{"compound": "BaPtGe₃", "space_group": "I4mm", "method": "DFT (r2SCAN)", "plasma frequency ω_p [eV]": 4.63, "√⟨v_F²⟩ [×10⁵ m/s]": 7.80, "λ × ρ_0 [×10⁻¹⁶ Ω m²]": 18.7, "minimum unscreened plasma frequency [eV]": 4.01, "largest intraband plasma frequency [eV]": 4.91, "product of resistivity and electron mean free path along the most favourable axis [×10⁻¹⁶ Ω m²]": 17.4}
{"compound": "BaGd2CuO5", "space_group": "Pnma", "method": "r2SCAN+U", "max. atomic-sphere spin moment m_s [Bohr magnetons]": 6.87, "ΔE (lowest non-altermagnetic order minus lowest altermagnetic order) [meV per magnetic atom]": -1.8}
{"compound": "ZrBi", "space_group": "P2₁3", "method": "DFT (r2SCAN)", "calculated energy gap including spin-orbit interaction [eV]": 0.00}
{"compound": "Ni5PdSbTe2", "space_group": "I4mm", "method": "DFT (r2SCAN)", "calculated energy gap including spin-orbit interaction [eV]": 0.00}
{"compound": "RbMn₂PuCl₈", "space_group": "R32", "method": "r2SCAN+U+rVV10", "ΔH_f [eV per atom]": -1.90}
{"compound": "PtCrTiO₆", "space_group": "P4₂nm", "method": "DFT (r2SCAN)", "log-log slope of magnetic moment versus volume": 1.20, "hydrostatic bulk modulus [GPa]": 249}
{"compound": "UGeI₆", "space_group": "C2/m", "method": "r2SCAN+rVV10 shifted to the HSE06 gap", "static refractive index n(0)": 2.34, "ε_∞": 5.46, "refractive index at 589 nm": 2.53, "birefringence in the long-wavelength limit": 0.187, "birefringence at 589 nm": 0.317, "E_onset (direct absorption, α = 1/μm) [eV]": 2.24}
{"compound": "K₄U₃MoO₁₂", "space_group": "I4/mmm", "method": "r2SCAN+U", "energy above hull (E_hull) [meV/atom]": 76, "D_calc [g/cc]": 6.33}
{"compound": "Ta₄V₂Si₅", "space_group": "Ibam", "method": "DFT (r2SCAN)", "average QTAIM atomic volume of Ta [Å^3]": 14.5, "average QTAIM atomic volume of V [Å^3]": 10.2, "average QTAIM atomic volume of Si [Å^3]": 16.1}
{"compound": "V₅O₁₂", "space_group": "C2", "method": "r2SCAN+U", "average QTAIM atomic volume of V [Å^3]": 7.4, "average QTAIM atomic volume of O [Å^3]": 16.3}
{"compound": "CsAgFe₂I₈", "space_group": "P3̄", "method": "r2SCAN+U+rVV10", "abs(m_spin) on Fe (SOC) [Bohr magnetons]": 3.78}
{"compound": "ZrFe4P2", "space_group": "P42/mnm", "method": "DFT (r2SCAN)", "V_zz(Zr) [×10²¹ V/m²]": 1.01, "η_Q(Zr)": 0.71, "Zr quadrupolar coupling magnitude [MHz]": 4.28, "highest NQR transition frequency for Zr [MHz]": 1.19, "V_zz(Fe) [×10²¹ V/m²]": -2.41, "η_Q(Fe)": 0.39}
{"compound": "C₁₅H₁₂O₅", "space_group": "P1̄", "method": "r2SCAN+rVV10", "calculated energy band gap [eV]": 2.53}
{"compound": "LaY₂HfN₄", "space_group": "P2/m", "method": "DFT (r2SCAN)", "ε_2 at 3 eV excluding the intraband (Drude) term": 3.9, "ε_2 at 5 eV excluding the intraband (Drude) term": 5.0}
{"compound": "antiperovskite La₃AlN", "method": "r2SCAN+rVV10", "remark": "metallic, and in good metals electrons carry most of the heat", "κ_e at room temperature (Wiedemann–Franz, r2SCAN) [W m⁻¹ K⁻¹]": 19, "B/G ratio": 1.52, "longitudinal sound velocity v_L [km s⁻¹]": 4.79, "shear wave velocity [km s⁻¹]": 2.83, "average sound speed v_avg [km s⁻¹]": 3.14, "Debye temperature T_D [K]": 315, "minimum lattice contribution to the thermal conductivity [W m⁻¹ K⁻¹]": 0.66}
{"compound": "Cs₆Au₃ClF₂", "space_group": "C2/m", "method": "r2SCAN+rVV10", "V_zz(Cl) [×10²¹ V/m²]": -1.02, "η_Q(Cl)": 0.04, "Cl quadrupolar coupling magnitude [MHz]": 2.01, "highest NQR transition frequency for Cl [MHz]": 1.01, "V_zz(F) [×10²¹ V/m²]": 0.71, "η_Q(F)": 0.38}